Simulation summary

Crystal  Symmetry  System  expt.  Method  Remark  Result
Ba3SiSe2S2O  Cm  -  -  HSE06+BSE  -  index of refraction at 589 nm (excitons included) 2.478
NaCd2InBr6  R3  -  -  hybrid DFT (HSE06)  -  B_0 26 GPa
Zr2Sb2S  I4/mmm  -  -  PET-MAD-S 1.6 (machine-learned potential)  doubtful: it relaxed to a cell whose proportions differ from the given one's by over 8%  lowest zone-centre optic mode frequency (negative when imaginary) 55.56 cm⁻¹
Pd4Ag  R-3m  -  -  WC  -  electronic DOS in a window of about ±0.2 eV centered on the Fermi energy 1.631 states/eV per atom
Ge2SiC  P-4m2  -  -  DFT (LDA)  -  cell volume per atom 16.0 Å^3/atom
NbVB8  C2/m  -  -  DFT (LDA)  -  electronic DOS in a window of about ±0.4 eV centered on the Fermi energy 0.300 states/eV per atom; excess enthalpy over a mechanical mixture of Immm VB4 and Immm NbB4 28.84 meV per atom
AuAg2In  I4/mmm  -  -  DFT (PBEsol)  -  elastic stiffness constant C13 100.9 GPa; elastic stiffness constant C33 135.7 GPa; elastic stiffness constant C44 38.29 GPa; ν_H 0.392
KBaBi  F-43m  -  -  PET-OMat-S+D3(BJ) (machine-learned potential)  -  B_0 20 GPa
InAlTe3  P21/m  +2.4% shear strain between [010] and [001]  -  HSE06+D3  without LO-TO splitting  highest Γ-point phonon frequency 401 cm⁻¹
ZrCu5P  P4/mmm  -  -  DFT (r2SCAN)  -  electronic DOS in a window of about ±0.2 eV centered on the Fermi energy 0.638 states/eV per atom
SrZn3  R-3m  -  -  vdW-DF-cx  -  ΔE_f -0.20 eV atom⁻¹
HfZr2Pt3Ga3  Amm2  -  -  r²SCAN+rVV10  -  electronic DOS in a window of about ±0.2 eV centered on the Fermi energy 0.221 states/eV per atom
Cd2Mg3S2Te3  R3m  -  -  PET-OMAD-S+D3(BJ) (machine-learned potential)  -  B_0 47 GPa
2H delafossite CuAlO2  -  P = 8 GPa  CuAlO2 (delafossite, R-3m) at ambient pressure: thermal conductivity = 3.5 W/(m K) (298 K, bulk material)  DFT (r2SCAN)  -  lowest zone-centre optic mode frequency (negative when imaginary) 71.17 cm⁻¹; κ_l,avg (300 K) 85.31 W/mK; in-plane (⊥ c) lattice thermal conductivity at 300 K 80.26 W/mK; κ_ph ∥ c at 300 K 95.41 W/mK; direction-averaged lattice contribution to the thermal conductivity at 300 K with every element isotopically pure 86.77 W/mK
NbPtSi2  P4/nmm  on the lattice of NbNiSi2  -  hybrid DFT (HSE06)  without LO-TO splitting  highest Γ-point phonon frequency 425 cm⁻¹
In2Ga3As4Sb  R3m  under biaxial strain of +1% in the (0001) plane  -  DFT (r2SCAN)  without LO-TO splitting  highest Γ-point phonon frequency 252 cm⁻¹
K2SrSnTe4  I-42m  uniaxial strain ∥ [100]: +0.75%  -  DFT (r2SCAN)  -  static ε_r 10.4
ScZrV2P2  I4mm  -  -  HSE12s  -  cell volume per atom 15.1 Å^3/atom
CaRuIrAs2  I-4m2  -  -  DFT (PBEsol)  -  B_0 72 GPa
MgYCu2  Fm-3m  at the lattice parameters of MgYAu2  -  TM  -  electronic DOS in a window of about ±0.2 eV centered on the Fermi energy 0.856 states/eV per atom; mean Fermi velocity ⟨v_F⟩ 4.375 10⁵ m/s
InGa2Al2N5  R3m  -  -  DFT (r2SCAN)  -  a-axis length 3.208 Å; lattice parameter c 39.69 Å; density 5.327 g/cm3; nearest-neighbor distance averaged over all atoms 1.930 Å
KAuICl  Cm  -  -  DFT (PBEsol)  -  density 3.719 g/cm3; nearest-neighbor distance averaged over all atoms 2.556 Å; mean Cl NN distance 2.280 Å; mean I NN distance 2.513 Å
Co2NiGe2  R3m  -  -  DFT (PBEsol)  -  lowest zone-centre optic mode frequency (negative when imaginary) 133.3 cm⁻¹
Mg2Cd3Te5  I-4m2  -  -  DFT (r2SCAN)  -  B_0 39 GPa